Calculated properties

[r²SCAN shifted to the HSE06 gap] BaPd(IO3)4 (P1): direct optical absorption onset E_onset at 1 μm⁻¹ = 3.95 eV, calculated absorption onset relative to the band gap = 0.09 eV, direct optical absorption onset E_onset at 10 μm⁻¹ = 4.94 eV, absorption coefficient at 589 nm from direct transitions = 0.00 per μm, η_max of an ideal 0.5 μm thick solar cell (direct transitions only) = 0.0 %
[r²SCAN+U shifted to the HSE06 gap] CaNiP2O7 (P21/c): direct optical absorption onset E_onset at 1 μm⁻¹ = 5.75 eV, calculated absorption onset relative to the band gap = 0.13 eV, direct optical absorption onset E_onset at 10 μm⁻¹ = 7.78 eV, absorption coefficient at 589 nm from direct transitions = 0.00 per μm, η_max of an ideal 0.5 μm thick solar cell (direct transitions only) = 0.0 %
[r²SCAN+rVV10 shifted to the HSE06 gap] C24H32FeN8O4 (P-1): direct optical absorption onset E_onset at 1 μm⁻¹ = 3.70 eV, calculated absorption onset relative to the band gap = 0.48 eV, direct optical absorption onset E_onset at 10 μm⁻¹ = 3.73 eV, absorption coefficient at 589 nm from direct transitions = 0.00 per μm, η_max of an ideal 0.5 μm thick solar cell (direct transitions only) = 0.5 %
[r²SCAN+rVV10 shifted to the HSE06 gap] Sr2AgBr5 (C2/c): direct optical absorption onset E_onset at 1 μm⁻¹ = 4.84 eV, calculated absorption onset relative to the band gap = 1.27 eV, direct optical absorption onset E_onset at 10 μm⁻¹ = 5.18 eV, absorption coefficient at 589 nm from direct transitions = 0.00 per μm, η_max of an ideal 0.5 μm thick solar cell (direct transitions only) = 0.0 %